First-principles data

* TmSc(BO3)2 (R-3): DFT-r2SCAN ρ_calc 5.17 g cm⁻³, ΔE vs. competing phases 12 meV per atom
* ordered CaZrGe1.75Si0.25O7 (P1): DFT-r2SCAN ρ_calc 4.28 g cm⁻³, ΔE vs. competing phases 6 meV per atom, energy of cohesion 6.00 eV/atom